First-principles data

P63/mmc Lu(0001) on Fm-3m CaF2(111) | r²SCAN+rVV10 (remark: this method failed a lab check: work of separation) | work of separation 0.844 J/m²